Calculated properties

Formula  Space group  Case  Functional  Remark  Result
MnFe3Co3  Fmm2  +2.4% uniaxial strain along [010], other dimensions held  MEAM (force field)  -  energy relative to the unstrained cell 6.122 meV/atom; uniaxial stress, positive in tension 6.916 GPa
Ni3N2  R-3c  -  DFT-PBEsol  without LO-TO splitting  highest zone-center phonon frequency 511 cm⁻¹
LiO₂Br  P4₂/ncm, no. 138  +2.4% biaxial strain parallel to (001)  rev-vdW-DF2  -  calculated smallest direct gap 1.440 eV
Zn₆STe₅  P3m1, no. 156  +1.5% biaxial strain parallel to (101̄0)  DFT-HSE06  -  calculated band gap 1.31 eV
SnHg₂STe₂  P3m1, no. 156  -  PET-MAD-S 1.6 (machine-learned potential)  -  bulk modulus 31 GPa
Ag2SnSbSe4  P2/m  -1.2% biaxial strain in the (001) plane  DFT-PBEsol  -  calculated band gap 0.00 eV
SrCu2GeS4  P3221  -  DFT-r2SCAN  -  onset of strong absorption (10 per μm) 2.225 eV; reflectance at 589 nm 28.35 %; refractive index at 589 nm 3.242; refractive index at 193 nm 2.247; extinction coefficient at 193 nm 1.332
Y₃TiCo₈  R3m, no. 160  external pressure of 5 GPa  OFR2  doubtful  net magnetic moment 0.55 μB per atom
vanadium digermanide (VGe₂)  I4/mmm, no. 139  -  DFT-PBEsol  -  volume 14.3 Å³ per atom
MnTe2  P63mc  on the lattice of TiTe2  MS-B86bl  -  net magnetic moment 1.04 μB per atom
BaRu2SbP  I4mm  -  r2SCAN-L  -  volume 22.6 Å³ per atom
WPt₅  P4/mmm, no. 123  external pressure of 4 GPa  DFT-PBEsol  -  volume 14.9 Å³ per atom
NaBaLaBr₆  P3, no. 143  -  DFT-HSE06  -  calculated band gap 5.19 eV
ordered MoS₁.₇₅Te₀.₂₅  P3m1, no. 156  -  GFN1-xTB (tight binding)  doubtful: it relaxed to a cell whose proportions differ from the given one's by over 8%  elastic constant C33 98.27 GPa; elastic constant C44 8.73 GPa; Poisson's ratio (Hill average) 0.288
Pd₂CuGa  P4/mmm, no. 123  (001) plane strained biaxially by +1.6%, remaining dimensions unchanged  DFT-r2SCAN  -  mean distance to the nearest neighbour 2.664 Å; shortest distance from Pd to its first shell of neighbours 2.664 Å; longest distance from Pd to its first shell of neighbours 2.862 Å
TaNbNi₂Si₂  Pmn2₁, no. 31  external pressure of 16 GPa  HISS  -  calculated band gap 0.00 eV